Simulation summary

Task: estimate the DFT-HSE06 result for a Si dangling bond (backed by two Si and one Ge, a model of the Pb1 centre) near the interface of SiO2/Si0.75Ge0.25(001) strained to Si (1.0 Å into the Si0.75Ge0.25 from interface 1, total charge 0, reaction: Si-H + NH3 → Si-NH2 + H2) (remark: one path at one site in one model; the bonds that change differ from those named; an end point may not be fully relaxed; not checked against measurements).
Answer: energy of the transition state with respect to a lone neutral passivated site and a free NH3 molecule 1.91 eV and energy of the final configuration relative to an isolated uncharged passivated centre and one NH3 molecule in vacuum 0.21 eV

Q: What does r2SCAN+rVV10 give for a wurtzite Al0.67Sc0.33N(0001) capacitor with short-circuited Pt(111) electrodes (8 cation planes thick, ordered alloy with zigzag chains of the rarer cation, fcc Pt strained to fit the film, abrupt single-domain model, polarized from bottom to top, with one N vacancy in the layer of cation plane 6 from the bottom, one per 55 Å², neutral cell, planes counted from the interface that the polarization points away from) (remark: not checked against measurements)?
A: The N(E_F) in cation plane 1 is 0.020 per eV per cation, the N(E_F) in cation plane 2 is 0.0030 per eV per cation, the N(E_F) in cation plane 3 is 0.00035 per eV per cation, the N(E_F) in cation plane 4 is 0.00010 per eV per cation, the N(E_F) in cation plane 5 is 0.00036 per eV per cation and the N(E_F) in cation plane 6 is 0.00088 per eV per cation.

Q: What does DFT-r2SCAN give for a sulfur interstitial (S_i) in tantalum nitride (space group #187) (minimum-energy configuration, S_N plus kicked-out N, S coordination 6 Ta + 4 N, off-lattice host N) (remark: rough, from a coarse k-mesh)?
A: The relaxation volume ΔV_rel is 20.0 Å3.

Q: What does r2SCAN on HSE06 geometries give for the hydrogen–gallium complex (H_i–Ga_Hf) in HZO (space group #7) (polar orthorhombic phase, Hf and Zr in alternate (001) planes, charge +1, spin 1/2, about C1 symmetry, nucleus: Hf with 7 O at 2.09 to 2.29 Å, 3.49 Å from the atom with the most spin) (remark: a lower, rearranged state exists; the isotropic part lacks core polarization)?
A: The isotropic component of the ¹⁷⁷Hf hyperfine tensor is -13.0 MHz and the axial part (A∥ − A_iso)/2 of the ¹⁷⁷Hf hyperfine tensor is -0.32 MHz.

Task: estimate the PBEsol on HSE06 geometries result for the tantalum–carbon complex (Ta_Hf–C_O) in polar orthorhombic hafnia (space group #29) (charge 0, spin 1/2, on the O site with 3 Hf at a mean 2.10 Å, about C1 symmetry, nucleus: Hf with 6 O at 2.04 to 2.27 Å and 1 C at 2.24 Å, 2.24 Å from the atom with the most spin) (remark: this charge is never the stable one; the electron may be partly the host's own).
Answer: integrated spin magnetization in the atom's Voronoi volume 0.007 electrons

Task: estimate the RPBE//rev-vdW-DF2 result for Rh(MeCp)(chd) adsorbed on Rh(211) precovered with 7.3 CO per nm² (1.78 nm² cell, chd: 1,3-cyclohexadiene) (remark: the same calculation in rev-vdW-DF2 missed its lab check on clean surfaces).
Answer: ΔE_ads (negative for stable adsorption) 1.14 eV

Q: What does HSE06 on r2SCAN geometries give for Ni on Ga's site at the Ga core of the perfect 60° dislocation in gallium arsenide (space group #216) (Burgers vector 1/2⟨110⟩, line along ⟨110⟩, glide plane (111), core structure: glide set, with a 5/7 ring and a single period, one defect per 16.0 Å of line) (remark: not checked against measurements; includes the potential of a charged line, which depends on the cell)?
A: The ε(0/-1) − E_VBM,bulk at the core is 0.67 eV.

Task: estimate the r2SCAN+rVV10 result for molybdenum disulphide (space group #194) (2H structure, (10-10)[-12-10] shear strain applied, other strain components free to relax) (remark: past the first instability in r2SCAN+rVV10).
Answer: gap between the layers (at 17.5% shear strain) 3.082 Å, gap between the layers (at 21% shear strain) 3.063 Å and gap between the layers (at 24.5% shear strain) 3.015 Å

Q: What does DFT-HSE06 give for a substitutional manganese impurity at the silicon site (Mn_Si) in 3C-silicon carbide (3C polytype, charge 0, spin 3/2, about Cs symmetry, nucleus: Si with 4 C at 1.85 to 1.89 Å, 3.13 Å from the atom with the most spin)?
A: The integrated spin magnetization in the atom's Voronoi volume is 0.023 electrons, the l = 0 projected spin population in the atom's PAW sphere is 0.004 electrons, the p contribution to the site's PAW-sphere spin magnetisation is 0.008 electrons and the N_d↑ − N_d↓ in the atom's PAW sphere is 0.003 electrons.

Q: What does DFT-r2SCAN give for an O atom (bonded to 3 In and 1 Zn; 3.68 Å from the defect) at an O vacancy with one H 2.5 Å away (charge -1; as H on metal; the missing O was bonded to 4 In; the metals nearest to the vacant site are In at 1.6 Å, In at 1.9 Å, In at 2.4 Å, In at 2.6 Å and Zn at 3.6 Å) in a-InZnO (In:Zn = 2:1) (remark: not checked against measurements; a learned potential made the glass; it may ionize in a larger cell; metals trap two of the electrons, and in HSE06 such forms are almost never as stable as charge +1; without the cell's charged background, about 0.2 eV higher per unit of positive charge; with the core hole its sign may differ)?
A: The initial-state O 1s binding energy relative to the average for oxygen in the defect-free film is -0.27 eV and the initial-state O 1s core-level shift (CLS) from the same atom's binding energy in the pristine structure is -0.01 eV.

Q: What does r2SCAN ΔSCF on r2SCAN+rVV10 geometries give for a C atom (bonded to O and 2 C, and to O of the surface) of intact adsorbed acetylacetone (enol) on adsorbate-free β-Ga2O3(010) (adsorbate coverage of 0.73 per nm²) (remark: not checked against measurements; the surface is metastable, as it has a lower form; at best metastable, as a reacted form is lower; a bond of the surface opens)?
A: The ΔE_b(C 1s) relative to the C site in an isolated Hacac molecule bonded to O and 2 C (non-H neighbors at 1.31, 1.38 and 1.49 Å) is 0.32 eV, the initial-state part of the C 1s shift (relative to C bonded to O and 2 C in gaseous Hacac, 1.31, 1.38 and 1.49 Å from its heavy neighbours) is 1.34 eV and the final-state (screening) part of the C 1s shift (relative to C bonded to O and 2 C in gaseous Hacac, 1.31, 1.38 and 1.49 Å from its heavy neighbours) is -1.02 eV.

Task: estimate the r2SCAN+rVV10 result for an O atom (in C3H9O4Si; bonded to H and O; donating an H bond to O) of the adsorbed product of the step O-SiHMe(OEt)* + O3 → O-SiMe(OEt)(OOOH)* (earlier: SiHMe(OEt)2 binds at O-H and loses OEt as EtOH) on α-cristobalite SiO2(101) with 4.9 single silanols per nm² (coverage 0.61 per nm²) (remark: the product may have lower forms).
Answer: O–H bond length 0.99 Å, O–O bond length 1.40 Å, H···O distance of the donated hydrogen bond 1.80 Å and height relative to the topmost heavy atom of the surface before adsorption 1.1 Å

Q: What does rev-vdW-DF2 give for atomic Cl on the Si/Ti-terminated C54-TiSi2(131) surface (axes a < b < c, 1.4 Cl atoms/nm², most stable site)?
A: The maximum atomic displacement d_max in the host is 0.17 Å and the elastic energy of the host crystal is 0.12 eV.

Task: estimate the LAK on r2SCAN geometries result for a Ga atom (bonded to 5 O; 4.00 Å from the defect) at interstitial H (charge -1; as H on metal; nearest metals Zn at 1.6 Å, Ga at 2.1 Å, Ga at 2.4 Å, Zn at 3.0 Å and Zn at 3.1 Å) in amorphous Ga-Zn oxide (Ga:Zn = 1:1) (remark: such values missed their lab check; a learned potential made the glass; usually not the lowest form at this charge).
Answer: C_Q(⁷¹Ga) -1.9 MHz

Q: What does rev-vdW-DF2 give for an ordered monolayer of the thiol C6HF5S (R-SH → RS* + ½ H2, R = pentafluorophenyl) on bare Ni(111) (remark: not checked against measurements; a small difference, which magnifies errors)?
A: The differential reaction energy per molecule from 3.21 to 3.85 molecules/nm² (negative = favorable) is -1.4 eV.

Task: estimate the DD-r2SCAN result for Fe on Ga's site next to Zn on Ga's site in wurtzite GaN (space group P63mc) (in its lowest form at each charge) (remark: not checked against measurements).
Answer: lowest of the three principal elastic dipole components, charge -1, Fermi level pinned to the VBM (positive = lattice dilation) 3.3 eV, second-largest principal value of the elastic dipole tensor P_ij at q = -1 with the Fermi level at the valence band edge (positive sign for expansion) 3.3 eV and most positive principal value of the elastic dipole tensor for charge state -1, Fermi level pinned at the VBM (positive for an expansive defect) 5.2 eV